Computed values

Compound & Symmetry & Functional & Remark & Result \\
\hline
Cu₂Al₂SeSTe₂ & C2, no. 5 & PBEsol & doubtful & one-third of the trace of the high-frequency dielectric tensor 9.136; isotropically averaged refractive index n(λ → ∞) 3.023 \\
Cd₄ZnTe₅ & I-4m2, no. 119 & PBEsol & doubtful & one-third of the trace of the high-frequency dielectric tensor 9.085; isotropically averaged refractive index n(λ → ∞) 3.014 \\
Rb₂KCl₃ & P-3m1, no. 164 & HLE16 & - & one-third of the trace of the high-frequency dielectric tensor 1.926; isotropically averaged refractive index n(λ → ∞) 1.388; double refraction (ne − no) 0.001 \\
Ca₄Mg₂Te₅S & C2/m, no. 12 & r2SCAN+D3(BJ)-ATM & - & one-third of the trace of the high-frequency dielectric tensor 6.109; isotropically averaged refractive index n(λ → ∞) 2.472 \\